Calculated properties

interstitial O near the interfaces of Hf0.5Zr0.5O2 on an interfacial SiO2 layer on Si(001), 1.5 Å into the amorphous SiO2 from interface 2, the first interface of SiO2 with Hf0.5Zr0.5O2, bonded to 1 O + 1 Si at charge 0, bonded to 2 Si at charge -2 | TASK (remark: one site in one model; one charge is only metastable; not converged with the cell's size; the same calculation in HSE06 missed its lab check) | (0/-2) charge transition level above the Si VBM -1.41 eV
HfSiO4/Si(001) interface with a nearby oxygen vacancy, HfSiO4 on the top face of Si(001), site bonded to 2 Hf plus 1 Si in the amorphous HfSiO4, 4.0 Å from interface 1 | TASK (remark: one site in one model; one charge is only metastable; includes a wider rearrangement of the stack; a nearby site is lower; a lower state of another sort isn't counted; the defect moves or rebonds away from this site; not converged with the cell's size; a lower structure may be missing; the same calculation in HSE06 missed its lab check) | (+2/+1) charge transition level above the Si VBM -0.07 eV
Si vacancy defect near the (001) Si/Si3N4 interface, depth in Si = 3.8 Å, relative to interface 1 | HISS (remark: one site in one model; the defect moves or rebonds away from this site; includes a wider rearrangement of the stack; the carrier is trapped on other atoms nearby; the same calculation in HSE06 missed its lab check) | (+2/0) charge transition level above the Si VBM 0.16 eV
interfacial Si vacancy (V_Si) at SiO2/Si(001), model 3, 3.4 Å on the Si side of interface 1, site bonded to 4 Si atoms | HISS (remark: one site in one model; one charge is only metastable; includes a wider rearrangement of the stack; the same calculation in HSE06 missed its lab check) | (-1/-2) charge transition level above the Si VBM 1.64 eV